Computed values

The ligand transfer F* + SiCl2(CH3)2 → Cl* + SiFCl(CH3)2, which hands Cl to a top Hf atom (originally bonded to 5 F and 3 O) on HfO2(-111) (monoclinic, fluorinated surface, 18.3 F/nm²) (surface unit cell of 1.31 nm²) was studied in RPBE//r2SCAN+rVV10 (remark: r2SCAN+rVV10 missed its lab check on barriers; a lower path may exist; includes a rearrangement after desorption; the starting site has a lower form; the surface is metastable, as it has a lower form), where its overall energy barrier, desorption included (largest energy rise from any state to any later state) equals 2.27 eV.
Within RPBE//r2SCAN+rVV10, the etch step (*Si)3SiH + F2(g) → (*Si)3SiF + HF(g) (F2 replacing H) on Si(111) whose top-layer Si atoms each carry one H (surface unit cell of 1.15 nm²) (remark: r2SCAN+rVV10 missed its lab check on barriers; a lower path may exist; no saddle was found) is found to have an overall energy barrier, desorption included (largest energy rise from any state to any later state) of 0.00 eV.